Calculated properties

| Compound | Case | Theory | Remark | Result |
|---|---|---|---|---|
| Rh(CH2CHCH2)3* fragmentation step giving Rh(CH2CHCH2)2* + CH2CHCH2* on an Rh(100) slab | - | harmonic transition-state theory on optB88-vdW//rev-vdW-DF2 | the same calculation in rev-vdW-DF2 missed its lab check on barriers; the path may not begin at the reactant's pose; it probably has a faster way to split; the saddle is mainly another motion than the bond's breaking | base-10 logarithm of the per-site reverse rate constant in s⁻¹ at 300 °C and unit coverages 6.0; log10 of the reactive sticking probability at 300 °C 0.0 |
| dissociation step *Hf(NH3)Br3 → *HfBr3 + *NH3 on the (100) facet of HfN terminated by both Hf and N | - | harmonic transition-state theory on rev-vdW-DF2 | this method missed its lab check on barriers; a lower minimum than the products' lies just after the saddle | base-10 logarithm of the per-site reverse rate constant in s⁻¹ at 300 °C and unit coverages 7.1 |
| the reaction HCHO* → HCO* + H* on Ir(111) precovered with 7.8 Cl per nm² | 1.03 nm² cell | harmonic transition-state theory on RPBE//rev-vdW-DF2 | the layer rearranges into a higher form than its reference, and a lower one may exist; the search may have missed a lower arrangement of the layer | base-10 logarithm of the per-site reverse rate constant in s⁻¹ at 300 °C and unit coverages 5.5 |